crystal & symmetry & system & method & remark & result \\
\hline
trigonal Pd3PtAg2S6 (palladium platinum silver sulfide) & P-3m1 & external pressure of 4 GPa & B1WC & - & calculated VBM–CBM gap 1.04 eV \\
rhombohedral Ta2Cr3Mn intermetallic & R-3m & - & HSEsol & - & mean density of states in a window of roughly ±0.2 eV centred on EF 0.662 states/eV per atom \\
rhombohedral FeInB2O6 & R-3 & - & HSE & not the ground state & net magnetic moment μ 0.50 μB per atom \\
Sr2PtAu3 & R-3m & - & GGA-PBEsol & without LO-TO splitting & highest optical phonon frequency at Γ 178 cm-1 \\
rhombohedral Fe2KIO6 & R3 & - & SevenNet-0 (machine-learned potential) & - & lowest zone-centre optic mode frequency (negative when imaginary) 101.3 cm-1 \\
orthorhombic Al4P3As & Amm2 & - & optB86b-vdW & - & formation energy -0.61 eV/atom \\
trigonal Hf3SSe2Te3 & P3m1 & -3% (0001) biaxial strain & HSE06+D3(BJ) & - & mean density of states in a window of roughly ±0.2 eV centred on EF 0.185 states/eV per atom; ⟨σ∥⟩ (tension positive) -4.173 GPa \\
V3GaO8 & Cm & - & mBEEF & - & calculated VBM–CBM gap 0.00 eV \\
CaAg2Sn & Fm-3m & - & GGA-PBEsol & - & formation energy -0.37 eV/atom \\
monoclinic Cd2ZnMgTe2Se2 & Cm & - & MACE-MPA-0 (machine-learned potential) & - & isotropic aggregate VS 1.780 km s⁻¹; Debye temperature from elastic wave velocities 189.3 K \\
tetragonal Zr2O (zirconium oxide) & P42/mnm & - & SevenNet-l3i5 (machine-learned potential) & - & average volume per atom 16.2 Å^3/atom \\
monoclinic ReWMoS5Te & Cm & - & LAK & doubtful: it includes the strain energy of another functional's geometry & formation energy -0.60 eV/atom \\